HSE06-D3(BJ)//r2SCAN+rVV10 with a ωB97M-V cluster correction run on otherwise H-passivated Si(001)-2×1 surface, reaction GeCl2(g) → GeCl2* (addition to dangling bonds; the Ge atom bridges the two sites) at the two atoms of one dimer (bare Ge and bare Ge), 2.36 nm² cell (remark: not checked against measurements; one of the step's bonds has already formed) finished: energy of adsorption before reaction, with negative values for bound states = -1.19 eV
a collision-limit estimate on ωB97M(2)//PBE0-D3(BJ) run on gas-phase reaction ScCp2(OEt) → ScCp2 + OEt (remark: not checked against measurements) finished: log10 of an upper bound on the high-pressure rate constant in s⁻¹ at 200 °C = -29.7, log10 of an upper bound on the high-pressure rate constant in s⁻¹ at 300 °C = -21.0, log10 of an upper bound on the high-pressure rate constant in s⁻¹ at 400 °C = -14.9
RPBE ΔSCF on r2SCAN+rVV10 geometries run on bare W(110), F atom (bonded to 2 W of the surface; one of 2 alike) of reacted hexafluorobutadiene (split into 3 × F (on W) and C4F3 (on W)), coverage 0.88 per nm² (remark: not checked against measurements; other products may be lower) finished: F 1s CLS w.r.t. C-bound F in C4F6(g) (heavy-neighbour distance 1.31 Å, adsorbate-free surface WF added) = -5.69 eV
r2SCAN run on cubic InP [F-43m], (111) coherent twin boundary, a rotation twin, with 10×10²⁰ free electrons per cm³ (remark: not checked against measurements) finished: planar fault energy = 9.8 mJ/m²